DFT results

Crystal & Space group & Case & Method & Result \\
\hline
tetragonal Ti$_2$Co & I4/mmm & +2.4% [110] uniaxial strain, lateral dimensions fixed & HSE03 & DOS within ~0.2 eV of E$_F$ 0.622 states/eV per atom; spin polarization near the Fermi level 15.39 %; largest local magnetic moment (spin contribution) 1.698 Bohr magnetons; total energy per atom referenced to zero strain 6.276 meV per atom; uniaxial stress (+ tensile, − compressive) 5.397 GPa \\
CoNi3Ge2 & P4mm & on the lattice of PtNi3Ge2 & PBEsol+SOC & DOS within ~0.2 eV of E$_F$ 0.770 states/eV per atom; largest local magnetic moment (spin contribution) 0.472 Bohr magnetons; largest absolute orbital contribution to an atom's magnetic moment 0.044 Bohr magnetons \\
Ti2CoCuAl4 & R-3m & - & vdW-DF-cx & DOS within ~0.2 eV of E$_F$ 0.857 states/eV per atom \\
monoclinic Nb$_2$TaMo$_6$ & C2/m & -4.5% axial strain in the [100] direction & MS2 & DOS within ~0.2 eV of E$_F$ 0.508 states/eV per atom \\
Hf5Mn4Co & P4/mmm & on the lattice of Ti5Mn4Co & DFT (PBEsol) & DOS within ~0.2 eV of E$_F$ 0.874 states/eV per atom \\
cubic Nb$_3$W$_5$ & Im-3m & - & r2SCAN+SOC & DOS within ~0.2 eV of E$_F$ 0.451 states/eV per atom \\
rhombohedral Sc$_4$Ag$_2$MgAl & R-3m & +2.25% axial strain in the [11-20] direction & DFT (r2SCAN) & DOS within ~0.2 eV of E$_F$ 0.832 states/eV per atom; total energy per atom referenced to zero strain 2.857 meV per atom; uniaxial stress (+ tensile, − compressive) 2.010 GPa \\
monoclinic IrNiCu$_2$ & C2/m & +2% equibiaxial strain in (100), other strain components zero & hybrid DFT (HSE06) & DOS within ~0.2 eV of E$_F$ 0.376 states/eV per atom; average electron speed at the Fermi level 5.584 10⁵ m/s; total energy per atom referenced to zero strain 15.53 meV per atom; mean in-plane stress σ$_∥$ (positive = tensile) 9.678 GPa \\
C15 ScNi$_2$ & - & pressure: 5 GPa & DFT (LDA) & DOS within ~0.2 eV of E$_F$ 0.640 states/eV per atom \\
tetragonal LaAu$_2$Li$_2$ & I4/mmm & +1.6% equibiaxial strain in (001) & AM05 & DOS within ~0.2 eV of E$_F$ 0.465 states/eV per atom; total energy per atom referenced to zero strain 3.072 meV per atom; mean in-plane stress σ$_∥$ (positive = tensile) 1.528 GPa \\
tetragonal LaNb$_2$Si$_2$C & P4/mmm & - & DFT (r2SCAN) & DOS within ~0.2 eV of E$_F$ 0.529 states/eV per atom \\
beta-molybdenum digermanide & - & +1.6% [110] uniaxial strain, lateral dimensions fixed & DFT (PBEsol) & DOS within ~0.2 eV of E$_F$ 0.231 states/eV per atom; average electron speed at the Fermi level 3.908 10⁵ m/s; total energy per atom referenced to zero strain 4.346 meV per atom; uniaxial stress (+ tensile, − compressive) 5.937 GPa \\
monoclinic Sc$_2$Cu$_6$Ge & C2/m & +3% axial strain in the [100] direction & AM05 & DOS within ~0.2 eV of E$_F$ 0.467 states/eV per atom \\
rhombohedral BiVCl$_6$ & R-3 & +2% axial strain in the [0001] direction & TPSS & DOS within ~0.2 eV of E$_F$ 0.751 states/eV per atom; spin polarization near the Fermi level 100 %; largest local magnetic moment (spin contribution) 1.841 Bohr magnetons \\
rhombohedral NiGaSn$_2$O$_6$ & R3 & - & TM & DOS within ~0.2 eV of E$_F$ 0.296 states/eV per atom; spin polarization near the Fermi level -75.28 %; largest local magnetic moment (spin contribution) 1.436 Bohr magnetons \\
hexagonal FePdS$_2$ & P-6m2 & - & DFT (PBEsol) & DOS within ~0.2 eV of E$_F$ 0.851 states/eV per atom; average electron speed at the Fermi level 2.500 10⁵ m/s; spin polarization near the Fermi level -25.12 %; largest local magnetic moment (spin contribution) 1.057 Bohr magnetons; magnetocrystalline anisotropy energy E$_{MCA}$ (positive favors an easy axis) -0.066 meV per atom; magnetocrystalline anisotropy energy density (positive for an easy axis) -0.718 MJ/m³ \\